{"formula": "monoclinic hafnium oxide", "case": "vacancy–Zr defect pair (VO–ZrHf), on the O site with 3 Hf neighbours at a mean 2.08 Å, net spin 0 μB at charge +2 and 1 μB at charge +1", "xc": "DD-r2SCAN", "remark": "such values missed their lab check", "Eem for electron capture at q = +2 (vertical, if radiative) [eV]": 1.35, "vertical defect-to-conduction-band transition energy, initial charge +1 [eV]": 3.84}
{"formula": "beta-silicon nitride", "case": "substitutional Sb impurity at the N site (SbN), on the N site with 3 Si neighbours at a mean 1.74 Å, net spin 1 μB at charge +3 and 0 μB at charge +2, in a metastable form at charge +2", "xc": "r²SCAN", "remark": "it has rearranged away from the named sites; such energies were too low in their lab check", "Eem for electron capture at q = +3 (vertical, if radiative) [eV]": 4.18, "vertical photoionisation energy for hole release from charge state +3 [eV]": 0.81}
{"formula": "wurtzite GaN", "sg": "P63mc", "case": "Si on N's site, net spin 1 μB at charge +2 and 2 μB at charge +1, in a metastable form at charge +2", "xc": "HISS", "remark": "one charge is never the lowest (negative U); the same atoms are lower as another defect; such values missed their lab check", "Eem for electron capture at q = +2 (vertical, if radiative) [eV]": 2.76, "vertical defect-to-conduction-band transition energy, initial charge +1 [eV]": 3.90, "vertical emission energy for recombination of a valence band hole with the defect in charge state +1 [eV]": 0.16, "vertical photoionisation energy for hole release from charge state +2 [eV]": 1.30}
{"formula": "beta-gallium oxide", "case": "native Ga interstitial (Gaᵢ), net spin 0 μB at charge +3 and 1 μB at charge +2", "xc": "HSE06", "remark": "one charge is never the lowest (negative U); the host also self-traps holes; such energies were too low in their lab check", "vertical emission energy for recombination of a valence band hole with the defect in charge state +2 [eV]": 2.07}
{"formula": "c-silicon", "case": "Zn–vacancy pair (VSi–ZnSi), net spin 0 μB at charge 0 and 1 μB at charge -1", "xc": "DD-r2SCAN", "remark": "it has rearranged away from the named sites; such values missed their lab check", "Eem for electron capture at q = 0 (vertical, if radiative) [eV]": 0.42, "vertical defect-to-conduction-band transition energy, initial charge -1 [eV]": 0.50, "vertical emission energy for recombination of a valence band hole with the defect in charge state -1 [eV]": 0.65, "vertical photoionisation energy for hole release from charge state 0 [eV]": 0.73}
{"formula": "monoclinic zirconia", "sg": "P2₁/c, no. 14", "case": "substitutional Ru impurity at the Zr site (RuZr), net spin 1 μB at charge -1 and 0 μB at charge -2", "xc": "HSE06", "remark": "the host also self-traps holes; such energies were too low in their lab check", "vertical emission energy for recombination of a valence band hole with the defect in charge state -2 [eV]": 3.06, "vertical photoionisation energy for hole release from charge state -1 [eV]": 4.86}
{"formula": "4H-SiC", "sg": "P63mc", "case": "Cd on Si's site, on the hexagonal site of Si, net spin 3 μB at charge +1 and 2 μB at charge 0", "xc": "HSE06", "remark": "such energies were too low in their lab check", "Eem for electron capture at q = +1 (vertical, if radiative) [eV]": 2.38, "vertical defect-to-conduction-band transition energy, initial charge 0 [eV]": 2.94, "vertical emission energy for recombination of a valence band hole with the defect in charge state 0 [eV]": 0.20, "vertical photoionisation energy for hole release from charge state +1 [eV]": 0.76}
{"formula": "alpha-quartz silica", "case": "substitutional Os impurity at the Si site (OsSi), net spin 2 μB at charge +2 and 1 μB at charge +1", "xc": "DD-r2SCAN", "remark": "the spin is unsure; such values missed their lab check", "Eem for electron capture at q = +2 (vertical, if radiative) [eV]": 6.82, "vertical defect-to-conduction-band transition energy, initial charge +1 [eV]": 9.65, "vertical emission energy for recombination of a valence band hole with the defect in charge state +1 [eV]": 0.93, "vertical photoionisation energy for hole release from charge state +2 [eV]": 3.76}